With DD-PBE0 on HSE06 geometries, we obtain for an O-on-C substitution (O$_{C}$) in 4H-SiC (4H polytype, charge +1, spin 1/2, on the hexagonal site of C, about Cs symmetry, nucleus: Si with 4 C at 1.87 to 1.89 Å, 2.89 Å from the atom with the most spin) (remark: the isotropic part lacks core polarization) a Fermi-contact hyperfine coupling a for silicon-29 of -21.1 MHz and an anisotropic part b of the silicon-29 hyperfine interaction (where A∥ = a + 2b) of -1.82 MHz. With DD-PBE0 on HSE06 geometries, we obtain for the C–vacancy pair (C$_{Si}$–v$_{Si}$) in Si (charge -1, spin 1/2, about Cs symmetry, nucleus: Si with 4 Si at 2.35 to 2.36 Å, 3.81 Å from the atom with the most spin, mean of 2 alike) (remark: the isotropic part lacks core polarization) a Fermi-contact hyperfine coupling a for silicon-29 of -30.4 MHz and an anisotropic part b of the silicon-29 hyperfine interaction (where A∥ = a + 2b) of -4.71 MHz.